DFT results

We ran HSE06@PBE on Ga6P2As3Sb (Cm) and found that its calculated band gap is 0.86 eV.
When ordered Sn0.5Si0.25Ge0.25O2 (Immm) is calculated with HSE03, the calculated band gap is 3.01 eV.
We ran HSE06@PBE on Sr4Hf2ZrSnO12 (P2/m) and found that its calculated band gap is 6.00 eV.
When the (001) surface of TiAl2 (Cmcm) (3.8 Å film) is calculated with DFT-r2SCAN, the calculated band gap is 0.00 eV.